Crystal & System & Method & Remark & Log10 of the uptake rate on Mo(110) over that on fluorinated Al2O3 (250 °C) \\
\hline
bare Mo(110) versus amorphous Al2O3 with 7.2 F per nm² & initial uptake of MoF6 with no inhibitor, precursor at 10 Pa & transition-state theory on optB88-vdW//r²SCAN+rVV10 (no better than guessing on published processes) & r2SCAN+rVV10 missed its lab check on sticking probabilities; first steps on ideal surfaces, not a film's selectivity; one patch of a glass that a learned potential made; the slab has a lower form; this approach missed its lab check on selectivity; uptake on Mo(110) may be too high; uptake on fluorinated Al2O3 is rough & 0.0 \\